trigonal FeBi₂O₆ [P321] was studied in r2SCAN+U, where its crystal density equals 8.14 g/cm³. Within r²SCAN, cubic CuIrCoTa [F-43m] (remark: elastically unstable) is found to have a crystal density of 15 g/cm³.